Computed values

Compound & System & Method & Remark & Result \\
\hline
clean Si(100) (p(2×2), buckled dimers) & one impact of a neutral 25 eV Br atom, θ$_i$ = 0° from the normal, aim point 0.1 Å off the topmost Si, impact parameter b = 0.10 Å (top Si) and 1.82 Å (Si, 1.4 Å deep), T$_{slab}$ = 0 K, depth = 0 at the topmost host atom, positive downward & r2SCAN molecular dynamics & one trajectory, not a mean & projectile depth in the 1.1 fs snapshot -3.96 Å; projectile depth in the 9.1 fs snapshot -3.33 Å; projectile depth in the 17 fs snapshot -2.70 Å; projectile depth in the 24.7 fs snapshot -2.07 Å; projectile depth in the 33 fs snapshot -1.45 Å; projectile depth in the 48 fs snapshot -0.83 Å \\
formation of Rh(CO)$_2$* and CH$_2$CHCH$_2$* from Rh(CH$_2$CHCH$_2$)(CO)$_2$* on rhodium (111) precovered with NH at an areal density of 6.0 × 10¹⁴ cm⁻² & periodic surface cell of 1.01 square nanometres & rev-vdW-DF2 & this method missed its lab check on clean surfaces' barriers; the layer rearranges into a higher form than its reference, and a lower one may exist; the barrier may be too high, as the path starts above the reactants' lowest state; DFT didn't follow the whole path & activation energy (E$_a$) relative to the adsorbed reactant state 1.32 eV \\